First-principles data

PET-OMat-S (machine-learned potential) gives PdAu2Zn2 (R-3m) a Voigt–Reuss–Hill shear modulus of 28.22 GPa, a VRH-averaged elastic modulus E of 78.62 GPa, an elastic constant C11 of 196.5 GPa, an elastic constant C12 of 114.2 GPa, an elastic constant C13 of 92.66 GPa and an elastic constant C33 of 139.3 GPa.

PET-OMat-S (machine-learned potential) gives CdHgSSe (Ima2) a Voigt–Reuss–Hill shear modulus of 15.52 GPa, a VRH-averaged elastic modulus E of 41.90 GPa, a maximum zone-centre phonon frequency ω_max of the modelled cell of 252.3 cm-1, a ΔE relative to the Pmm2 configuration of -0.411 meV/atom, an isotropic Poisson ratio (VRH) of 0.350 and an isotropic aggregate VP of 3.294 km s⁻¹.

CHGNet 0.3.0 (machine-learned potential) predicts that La2NiTiO6 (R-3) (remark: not the ground state) has a Voigt–Reuss–Hill shear modulus of 55.15 GPa, a VRH-averaged elastic modulus E of 147.7 GPa, an elastic constant C11 of 241.7 GPa, an elastic constant C12 of 130.1 GPa, an elastic constant C13 of 107.7 GPa and an elastic constant C33 of 212.3 GPa.

PBEsol gives Rb3TeO3F3 (R3) a Voigt–Reuss–Hill shear modulus of 13.73 GPa, a VRH-averaged elastic modulus E of 36.14 GPa, an elastic constant C11 of 55.94 GPa, an elastic constant C12 of 29.30 GPa and an elastic constant C13 of 24.53 GPa.

PET-MAD-S 1.6 (machine-learned potential) predicts that MgCd2ZnTe4 (P-42m) has a Voigt–Reuss–Hill shear modulus of 15.94 GPa, a VRH-averaged elastic modulus E of 42.19 GPa, an elastic constant C11 of 53.04 GPa, an elastic constant C12 of 33.02 GPa, an elastic constant C13 of 33.43 GPa and an elastic constant C33 of 53.00 GPa.

PET-OMat-S (machine-learned potential) gives Mg2NbN3 (C2/c) a Voigt–Reuss–Hill shear modulus of 67.87 GPa, a VRH-averaged elastic modulus E of 175.5 GPa, an isotropic Poisson ratio (VRH) of 0.293, an isotropic aggregate VP of 7.577 km s⁻¹, an isotropic aggregate VS of 4.102 km s⁻¹ and an elastic Debye temperature θD of 585.8 K.

PET-OMat-S (machine-learned potential) gives Y2Cr3Al (R-3m) a Voigt–Reuss–Hill shear modulus of 26.75 GPa, a VRH-averaged elastic modulus E of 70.29 GPa, an elastic constant C11 of 98.65 GPa, an elastic constant C12 of 68.38 GPa, an elastic constant C13 of 28.92 GPa and an elastic constant C33 of 118.4 GPa.

PET-OMat-S (machine-learned potential) predicts that SrPdAl3 (I4mm) has a Voigt–Reuss–Hill shear modulus of 30.73 GPa, a VRH-averaged elastic modulus E of 79.98 GPa, an elastic constant C11 of 102.7 GPa, an elastic constant C12 of 37.89 GPa, an elastic constant C13 of 55.12 GPa and an elastic constant C33 of 105.9 GPa.

EAM (force field) gives Pd3Al5 (Pmmm) (remark: doubtful: it relaxed to a cell whose proportions differ from the given one's by over 8%) a Voigt–Reuss–Hill shear modulus of 37.47 GPa, a VRH-averaged elastic modulus E of 101.2 GPa, an isotropic Poisson ratio (VRH) of 0.350, an isotropic aggregate VP of 5.227 km s⁻¹, an isotropic aggregate VS of 2.511 km s⁻¹ and an elastic Debye temperature θD of 334.5 K.

EAM (force field) predicts that Fe2Co7Pt3 (Cm) has a Voigt–Reuss–Hill shear modulus of 48.77 GPa, a VRH-averaged elastic modulus E of 134.5 GPa, an isotropic Poisson ratio (VRH) of 0.379, an isotropic aggregate VP of 4.405 km s⁻¹, an isotropic aggregate VS of 1.943 km s⁻¹ and an elastic Debye temperature θD of 286.1 K.

MACE-MPA-0 (machine-learned potential) predicts that Sr2SnPbO6 (C2/m) has a Voigt–Reuss–Hill shear modulus of 55.85 GPa, a VRH-averaged elastic modulus E of 146.1 GPa, an isotropic Poisson ratio (VRH) of 0.308, an isotropic aggregate VP of 5.440 km s⁻¹, an isotropic aggregate VS of 2.867 km s⁻¹ and an elastic Debye temperature θD of 390.5 K.

rVV10 gives C10H2F2O2S2 (C2/c) a Voigt–Reuss–Hill shear modulus of 3.80 GPa, a VRH-averaged elastic modulus E of 10.42 GPa and an isotropic Poisson ratio (VRH) of 0.369.

SevenNet-0 (machine-learned potential) gives IrCu12Ga3 (P4/mmm) a Voigt–Reuss–Hill shear modulus of 23.31 GPa, a VRH-averaged elastic modulus E of 65.80 GPa, an elastic constant C11 of 146.2 GPa, an elastic constant C12 of 112.4 GPa, an elastic constant C13 of 114.2 GPa and an elastic constant C33 of 138.0 GPa.

PET-OMat-S (machine-learned potential) predicts that TiWPt2Si2 (P21/m) has a Voigt–Reuss–Hill shear modulus of 83.92 GPa, a VRH-averaged elastic modulus E of 222.6 GPa, an isotropic Poisson ratio (VRH) of 0.326, an isotropic aggregate VP of 5.064 km s⁻¹, an isotropic aggregate VS of 2.572 km s⁻¹ and an elastic Debye temperature θD of 349.6 K.

PET-OMat-S (machine-learned potential) predicts that Zr5In2N3 (R-3m) has a Voigt–Reuss–Hill shear modulus of 76.80 GPa, a VRH-averaged elastic modulus E of 193.9 GPa, an elastic constant C11 of 239.4 GPa, an elastic constant C12 of 87.20 GPa, an elastic constant C13 of 87.87 GPa and an elastic constant C33 of 221.5 GPa.

PET-OMAD-S (machine-learned potential) gives γ-TiAl (P4/mmm) a Voigt–Reuss–Hill shear modulus of 62.61 GPa, a VRH-averaged elastic modulus E of 157.2 GPa, an elastic constant C11 of 171.3 GPa, an elastic constant C12 of 59.09 GPa, an elastic constant C13 of 83.78 GPa and an elastic constant C33 of 167.8 GPa. Experimentally, TiAl (γ, P4/mmm) has a shear modulus of 70.1 GPa and a Young's modulus of 185 GPa (298 K).